First-principles data

At the r2SCAN level, substitutional Sb on the Al site at the Sb-core 30° Shockley partial in aluminum antimonide (AlSb) [F-43m] (Burgers vector 1/6⟨112⟩, line along ⟨110⟩, glide plane (111), core structure: glide set, with its core atoms paired along the line, one defect per 17.5 Å of line) (remark: not checked against measurements; includes the potential of a charged line, which depends on the cell) shows a 0/-2 charge-state transition energy at the dislocation core, referenced to the bulk valence band edge of 0.67 eV.

At the HSE06 on r²SCAN geometries level, Ga_P at the B core of the 30° Shockley partial dislocation in boron phosphide (BP) [F-43m] (Burgers vector 1/6⟨112⟩, line along ⟨110⟩, glide plane (111), core structure: glide set, with its core atoms paired along the line, one defect per 12.8 Å of line) (remark: not checked against measurements) shows a -1/-2 charge-state transition energy in the bulk crystal, away from the dislocation, referenced to the bulk valence band edge of 1.30 eV.

At the HSE06 on r²SCAN geometries level, P substituting for B at the B core of a 30° Shockley partial in boron arsenide (BAs) [F-43m] (Burgers vector 1/6⟨112⟩, line along ⟨110⟩, glide plane (111), core structure: glide set, with its core atoms paired along the line, one defect per 13.5 Å of line) (remark: not checked against measurements; includes the potential of a charged line, which depends on the cell) shows a +2/+1 charge-state transition energy at the dislocation core, referenced to the bulk valence band edge of 0.88 eV.

At the r2SCAN level, interstitial Na at the threading edge (a-type) dislocation in AlN [P63mc] (Burgers vector 1/3⟨11-20⟩, line along [0001], glide plane (1-100), core structure: 4 ring, one defect per 10.0 Å of line) (remark: not checked against measurements) shows a +1/-1 charge-state transition energy at the dislocation core, referenced to the bulk valence band edge of 2.32 eV, a -1/-2 charge-state transition energy at the dislocation core, referenced to the bulk valence band edge of 2.90 eV and a +1/-1 charge-state transition energy in the bulk crystal, away from the dislocation, referenced to the bulk valence band edge of 4.78 eV.

According to r2SCAN, substitutional Ni on the Si site at the C core of the basal 90° Shockley partial dislocation in silicon carbide (SiC) [P63mc] (4H polytype, Burgers vector 1/3⟨1-100⟩, line along ⟨11-20⟩, glide plane (0001), core structure: glide set, with the single-period reconstruction, one defect per 12.3 Å of line) (remark: not checked against measurements) has a 0/-1 charge-state transition energy at the dislocation core, referenced to the bulk valence band edge of 1.49 eV, a -1/-2 charge-state transition energy at the dislocation core, referenced to the bulk valence band edge of 2.04 eV, a +1/0 charge-state transition energy in the bulk crystal, away from the dislocation, referenced to the bulk valence band edge of 0.33 eV, a 0/-1 charge-state transition energy in the bulk crystal, away from the dislocation, referenced to the bulk valence band edge of 0.77 eV and a -1/-2 charge-state transition energy in the bulk crystal, away from the dislocation, referenced to the bulk valence band edge of 2.13 eV.

According to r2SCAN, Zn substituting for Al at the Al core of a 90° Shockley partial in aluminum arsenide (AlAs) [F-43m] (Burgers vector 1/6⟨112⟩, line along ⟨110⟩, glide plane (111), core structure: glide set, with the double-period reconstruction, one defect per 16.1 Å of line) (remark: not checked against measurements) has a 0/-1 charge-state transition energy in the bulk crystal, away from the dislocation, referenced to the bulk valence band edge of 0.10 eV.

At the r2SCAN level, F replacing N at an edge-type threading dislocation with an a-type Burgers vector in gallium nitride (GaN) [P63mc] (Burgers vector 1/3⟨11-20⟩, line along [0001], glide plane (1-100), core structure: 8 ring, one defect per 10.4 Å of line) (remark: not checked against measurements) shows a +2/+1 charge-state transition energy at the dislocation core, referenced to the bulk valence band edge of 0.74 eV, a +1/0 charge-state transition energy at the dislocation core, referenced to the bulk valence band edge of 0.94 eV, a 0/-2 charge-state transition energy at the dislocation core, referenced to the bulk valence band edge of 1.63 eV and a +2/0 charge-state transition energy in the bulk crystal, away from the dislocation, referenced to the bulk valence band edge of 2.10 eV.

At the HSE06 on r²SCAN geometries level, Ga_P at the In core of the 90° Shockley partial dislocation in indium phosphide (InP) [F-43m] (Burgers vector 1/6⟨112⟩, line along ⟨110⟩, glide plane (111), core structure: glide set, with the double-period reconstruction, one defect per 16.7 Å of line) (remark: not checked against measurements; includes the potential of a charged line, which depends on the cell) shows a +2/0 charge-state transition energy at the dislocation core, referenced to the bulk valence band edge of 0.87 eV.

According to r2SCAN, Te_As at the As core of the Frank partial bounding an intrinsic stacking fault in gallium arsenide (GaAs) [F-43m] (b = 1/3⟨111⟩, line direction ⟨110⟩, stacking fault on (111), lowest-energy core structure found, one defect per 16.0 Å of dislocation line) (remark: not checked against measurements; includes the potential of a charged line, which depends on the cell) has a +1/-1 charge-state transition energy at the dislocation core, referenced to the bulk valence band edge of 0.54 eV.

According to HSE06 on r²SCAN geometries, As on Ga's site at the P core of the Lomer edge dislocation in GaP [F-43m] (Burgers vector 1/2⟨110⟩, line along ⟨110⟩, glide plane (001), core structure: 5/7 ring, one defect per 15.4 Å of line) (remark: not checked against measurements; the crystal between the cell's cores is strongly sheared) has a 0/-1 charge-state transition energy in the bulk crystal, away from the dislocation, referenced to the bulk valence band edge of 2.19 eV.

At the r2SCAN level, Na_i at the Te-core interstitial-type Frank partial in cadmium telluride (CdTe) [F-43m] (b = 1/3⟨111⟩, line direction ⟨110⟩, stacking fault on (111), lowest-energy core structure found, one defect per 18.5 Å of dislocation line) (remark: not checked against measurements; includes the potential of a charged line, which depends on the cell) shows a +1/-1 charge-state transition energy at the dislocation core, referenced to the bulk valence band edge of 0.75 eV.

According to r2SCAN, the selenium vacancy in the core of the 30° Se-core Shockley partial in zinc selenide (ZnSe) [F-43m] (dislocation with b = 1/6⟨112⟩ and u = ⟨110⟩ on the (111) slip plane, lowest-energy core found, one defect per 16.0 Å of dislocation) (remark: not checked against measurements; includes the potential of a charged line, which depends on the cell) has a +2/0 charge-state transition energy at the dislocation core, referenced to the bulk valence band edge of 1.47 eV.